Simulation summary

With r²SCAN, we obtain for MoWSi2C4 (#156) (under uniaxial strain of -1% in the [0001] direction) (remark: without LO-TO splitting) a highest zone-center phonon of 835 cm⁻¹. With HSE06, we obtain for CoMn (#221) (ε_biax = +1.2% in the (110) plane) a density of states within about 0.2 eV of the Fermi level of 0.483 states/eV per atom, a spin polarisation near the Fermi level of -50.51 % and a largest spin moment on one atom of 3.975 μB. With GGA-PBEsol, we obtain for BiGa2PO8 (#65) a formation energy of -1.6 eV per atom. Calculations on Ti2Ru3Al (P4/mmm) with LDA yield a density of states within about 0.2 eV of the Fermi level of 0.443 states/eV per atom. Calculations on PbLi2GeSe4 (#121) with r²SCAN yield a hole mass (harmonic mean over directions) of 0.580 m_e. Calculations on CuCoMo6 (#200) with MACE-MPA-0 (machine-learned potential) (remark: without LO-TO splitting) yield a highest zone-center phonon of 223 cm⁻¹. With r2SCAN+D3(BJ)-ATM, we obtain for WMoTa10 (#12) (ε_biax = +1.5% in the (001) plane, all other strains zero) a density of states within about 0.4 eV of the Fermi level of 1.121 states/eV per atom. With MS2, we obtain for HfIn2Cl2Br4 (#12) (remark: doubtful: it includes the strain energy of another functional's geometry) a formation energy of -1.3 eV per atom. Calculations on AlInO3 (#160) with GGA-PBEsol yield a volume of 11 Å³ per atom. Calculations on K2CoF2Br2 (C2/m) (+2% biaxial strain in the (001) plane) with r²SCAN (remark: doubtful: two programs disagree under PBEsol) yield a calculated band gap of 1.7 eV. Calculations on TlNa2PO4 (#121) with HSE06 yield a calculated smallest direct gap of 4.745 eV. Calculations on AlSc2N3 (#139) with QSGW yield a calculated band gap of 1.8 eV.